Compound & Case & Functional & Remark & Result \\
\hline
amorphous In-Zn-O with In:Zn = 2:1 & O atom (bonded to 2 In and 1 Zn; 2.61 Å from the defect) at an O vacancy holding one H (charge -1; as H on metal; the missing O was bonded to 3 In and 1 Zn; nearest metals Zn at 1.8 Å, In at 1.8 Å, In at 2.2 Å, Zn at 2.9 Å and In at 3.2 Å) & r2SCAN meta-GGA & such values missed their lab check; a learned potential made the glass; it may ionize in a larger cell; metals trap two of the electrons, and in HSE06 such forms are almost never as stable as charge +1 & ¹⁷O C_Q 3.72 MHz; electric-field-gradient (EFG) asymmetry η 0.19 \\
Cl2 adsorbed on hydroxylated hexagonal La2O3(0001), with 10.0 OH per nm² & coverage 0.83 per nm², intact & RPBE-D3//r²SCAN+rVV10 & not checked against measurements; one of several forms of this termination; the surface is metastable, as it has a lower form; at best metastable, as a reacted form is lower in r2SCAN+rVV10; a bond of the surface opens & E$_{ads}$ (negative for stable adsorption) -0.84 eV \\
octafluorocyclobutane adsorbed on Ge(100)-(2×1), with one Cl on each dimer atom & coverage 0.78 per nm², intact & HSE06-D3//r²SCAN+rVV10 & not checked against measurements & E$_{ads}$ (negative for stable adsorption) -0.18 eV \\
dissociation of adsorbed CH$_{3}$CH(CH$_{3}$)NCCHN into adsorbed CH$_{3}$C(CH$_{3}$)NCCHN and H on the Co/Si-terminated CoSi(100) surface & - & RPBE//rev-vdW-DF2 & not checked against measurements & ΔE$_{rxn}$ (species adsorbed separately) 0.68 eV \\
amorphous Si$_{3}$N$_{4}$ with surface densities of 4.3 NH$_{2}$ and 4.3 NH per nm² & reaction N-H* + MoCl5 → N-MoCl4* + HCl at a full inhibitor layer of benzotriazole (bound by benzotriazole + NH2* → C6H4N3* + NH3; 3.4 per nm²), simulation cell cross-section 1.16 nm² & r²SCAN+rVV10 & an unconfirmed saddle; one patch of a glass that a learned potential made; the slab has a lower form & Mo–N distance between the reacting atoms in the transition state 2.04 Å; N–H distance between the reacting atoms in the transition state 1.43 Å; Mo–Cl distance between the reacting atoms in the transition state 2.86 Å; H–Cl distance between the reacting atoms in the transition state 1.45 Å \\
SiH(CH$_{3}$)$_{3}$···SiHCl reactant complex on the gas-phase insertion pathway to CH$_{3}$Si(CH$_{3}$)$_{2}$SiH$_{2}$Cl & singlet state & ωB97X-D3(BJ) & - & S − ΣS(free reactants) at 298 K, 1 bar -145.5 J/(mol K); Hirshfeld partial charge summed over the first reactant's atoms 0.19 e \\
an O vacancy near the interface of Al2O3 on GaN(0001) & 1.1 Å into the amorphous Al2O3 from interface 1, the Ga face, (0001), of GaN against Al2O3, total charge 0, reaction: the O vacancy + H2 → 2 H on its cations & RPBE + transition-state theory with a kT/h prefactor & one path at one site in one model; not checked against measurements & log10 k$_{f}$ (k$_{f}$ in s⁻¹, ZPE-corrected) at 125 °C 7.5; log10 k$_{f}$ (k$_{f}$ in s⁻¹, ZPE-corrected) at 400 °C 10.0; log10 of the ZPE-corrected reverse rate constant in s⁻¹ at 125 °C -5.3; log10 of the ZPE-corrected reverse rate constant in s⁻¹ at 400 °C 2.4 \\
Si$_{0.5}$Ge$_{0.5}$(100)(2×1) at 1 ML Cl coverage (one Cl on each dimer atom) & reaction Ge2H6 → GeH2(GeH3)* + H*, simulation cell cross-section 1.22 nm² & optB88-vdW//r²SCAN+rVV10 & r2SCAN+rVV10 missed its lab check on barriers; one random arrangement of the alloy & E$_{TS}$ relative to the separated reactants 1.18 eV \\
bare TiN(100) versus amorphous SiO2 with 4.1 OH per nm² & initial uptake of tricarbonyl(1,3-cyclohexadiene)ruthenium with no inhibitor, precursor at 10 Pa & transition-state theory on optB88-vdW//r²SCAN+rVV10 (no better than guessing on published processes) & r2SCAN+rVV10 missed its lab check on sticking probabilities; first steps on ideal surfaces, not a film's selectivity; one patch of a glass that a learned potential made; the limits are for a further step that takes 1 s or no time; the slab has a lower form; this approach missed its lab check on selectivity; uptake on SiO2 may be too low; uptake on TiN(100) may be too high & lower limit of log10 of the uptake rate on TiN(100) over that on SiO$_{2}$ at 150 °C -1.4; lower limit of log10 of the uptake rate on TiN(100) over that on SiO$_{2}$ at 250 °C -1.1; lower limit of log10 of the uptake rate on TiN(100) over that on SiO$_{2}$ at 350 °C -1.0; upper-bound log10 uptake-rate ratio TiN(100)/SiO$_{2}$ at 150 °C 10.0; upper-bound log10 uptake-rate ratio TiN(100)/SiO$_{2}$ at 250 °C 10.5; upper-bound log10 uptake-rate ratio TiN(100)/SiO$_{2}$ at 350 °C 8.7 \\
clean Si(001)-2×1 whose outermost atomic layer is Ge & reaction P (adatom) + Ge (top layer) → P (top layer) + Ge (adatom) (an adatom's exchange into the top layer), periodic surface cell, 2.36 nm² & transition-state theory on rev-vdW-DF2//r²SCAN+rVV10 & not checked against measurements & log10 k (k in s⁻¹) at 400 °C 8.9; log10 k (k in s⁻¹) at 600 °C 9.8; log10 k (k in s⁻¹) at 800 °C 10.4; log10 k (k in s⁻¹) at 1000 °C 10.8 \\
hydroxylated α-cristobalite SiO$_{2}$(101) with 4.9 single silanols per nm² & reaction O-Si(OEt)3* + H2O → O-Si(OH)(OEt)2* + EtOH (co-reactant's ligand exchange; following O-H* + Si(OEt)4 → O-Si(OEt)3* + EtOH; the grafted Si is bonded to one O of the surface), periodic surface cell, 1.63 nm² & ωB97M-V//r²SCAN+rVV10 with a CCSD(T) cluster correction & r2SCAN+rVV10 missed its lab check on barriers; a higher saddle may lie on the way; the saddle covers only part of the step & barrier height referenced to the adsorbed state 1.49 eV; E$_{TS}$ relative to separated reactants 0.82 eV; reverse activation barrier measured from the adsorbed final state 0.86 eV \\
pristine Ru(0001) & band of the symmetric Ru-F stretch of F bonded to three Ru (one mode per cell) at the reacting site before the step F* + BF2* → BF3 (earlier: BF3 dissociates at its bond to F), supercell cross-section 1.0 nm² & DFT (PBEsol) & such values missed their lab check in r2SCAN+rVV10 & vibrational frequency in the harmonic approximation 381 cm⁻¹ \\